Crystal  Space group  System  Theory  Remark  Result
gas-phase dissociative ionization e⁻ + Ru(CO)3(CNMe) → Ru(CO)3 + CNMe⁺ + 2 e⁻  -  CNMe: methyl isocyanide  PBE0-D3(BJ)//ωB97X-D3(BJ)  not checked against measurements  reaction threshold energy from thermochemistry at 0 K 13.27 eV
Ir on W's site in amorphous Ni55W45  -  mean over sites  DFT-r2SCAN  this method missed its lab check; a learned potential made the glass; only 1 site gave a value; sites were chosen for an easy hop of the host's atom  ΔQ relative to W self-diffusion (ΔEm − Eb, vacancy mechanism, Eb > 0 for attraction) -0.33 eV
Al7InN8  Cm  antimony-on-indium substitution, ordered alloy  DFT-r2SCAN  -  nearest-neighbour Sb–N distance, charge state +2 1.98 Å; Sb displacement from the ideal lattice site, charge state +2 0.03 Å; nearest-neighbour Sb–N distance, charge state +1 2.06 Å; Sb displacement from the ideal lattice site, charge state +1 0.09 Å; nearest-neighbour Sb–N distance, charge state 0 2.08 Å; Sb displacement from the ideal lattice site, charge state 0 0.05 Å
the aqueous cleavage of the Si-C bond of SiF3-CH2SiH3 (a cluster model of SiC or SiCO) by HF2⁻  -  3 further explicit waters, etchant at 1 mol/L, associative path  ωB97M-V/SMD//B3LYP-D4  this method missed its lab check  relative electronic energy of the product complex (separated reactants set to zero) -152.7 kJ/mol
charge-compensated Er-doped tetragonal HfO2 (P42/nmc) with Er on 18.8% of cation sites and vacancies on 4.69% of O sites  -  stress-free, Hf26Er6O61 SQS supercell, one configuration  r²SCAN+rVV10  the tetragonal cell is distorted, and is tetragonal only on average; nearer to cubic than to tetragonal  crystallographic density 10.270 g/cm^3
β-Si3N4(0001) surface terminated with 6.0 NH2 and 6.0 NH per nm²  -  band of the scissor of NH2 bonded to Hf and Si (mixed with the scissor of NH2 bonded to Hf; 4 modes per cell) at the reacting site after the step N-HfCl3* + NH3 → N-HfCl2(NH2)* + HCl (earlier: HfCl4 binds at N-H and loses Cl as HCl), cell area 1.5 nm²  r²SCAN+rVV10  not checked against measurements; the product may have lower forms  per-cell infrared absorption intensity for light polarized normal to the surface 35 km/mol
rupture of the Si–O bond of Si(OH)F2-OSiH3 (a molecular model of SiO2) by H2PO4⁻-assisted water attack in aqueous medium  -  3 extra explicit H2O, [etchant] = 1 M, associative alternative to the lowest pathway found  PBE0-D3(BJ)/SMD//B3LYP-D4  this method missed its lab check  largest free energy barrier at 25 °C measured from the reactants or any preceding minimum 37.0 kJ/mol
zircon-type hafnium(IV) silicate  -  nitrogen-on-oxygen substitution, charge 0, spin 1/2, about Cs symmetry, nucleus: O with 1 Si at 1.63 Å and 2 Hf at 2.11 to 2.26 Å, 3.04 Å from the atom with the most spin, mean of 2 alike  r²SCAN on HSE06 geometries  in a test radical the isotropic part was over 25% off the all-electron value  isotropic part of the ¹⁷O hyperfine tensor -2.47 MHz; ¹⁷O dipolar hyperfine coupling T (A∥ = a_iso + 2T) -1.84 MHz
amorphous Ga-Zn oxide (Ga:Zn = 1:1)  -  Ga atom (neighbours O at 1.88, 1.88, 1.88 and 1.89 Å; nearest metal Ga at 3.12 Å), defect-free, quenched sample 1  r²SCAN ΔSCF  not checked against measurements; a learned potential made the glass  Ga 2p XPS binding energy shift vs. the mean over Ga atoms in the defect-free film 0.30 eV
Hf0.5Zr0.5O2 (polar orthorhombic Pca2₁) doped with Lu on 12.5% of the cation sublattice and charge-balanced by vacancies on 3.12% of O sites  -  mechanically free, single SQS configuration Hf14Zr14Lu4O62, uniform polarization flip, spacer layers turn polar and polar layers turn into spacers  DFT-PBEsol  not checked against measurements  polarization reversal barrier 39.3 meV per formula unit; relative energy of the reversed state (initial state = 0, dopants not redistributed) 36.4 meV per formula unit; Ps = ΔP/2 along the c axis 41.8 μC/cm²
F-terminated Ge(111) (one F per surface Ge atom)  -  etch step (*Ge)2GeF2 + HF(g) → (*Ge)GeF3 + *GeH (HF breaking the Ge-Ge back bond; once the site has reacted with 1 F2), 1.25 nm² surface cell  rev-vdW-DF2//r²SCAN+rVV10  not checked against measurements; an adsorbed atom starts beneath the surface  binding energy of the reactant to the surface (negative if bound) -0.30 eV
amorphous oxide with a metal composition of In:Ga:Zn = 2:1:1  -  O atom (bonded to 3 In and 1 Ga; 3.00 Å from the defect) at an O vacancy holding two H (charge 0; as two H on metals; the missing O was bonded to 1 In, 1 Ga and 2 Zn; nearest metals In at 1.9 Å, Ga at 2.0 Å, Zn at 2.1 Å, Zn at 2.2 Å and Zn at 3.6 Å)  LAK on r²SCAN geometries  such values missed their lab check; a learned potential made the glass; the sign means little, as η is near 1  electric quadrupole coupling constant C_Q of the O-17 nucleus 2.48 MHz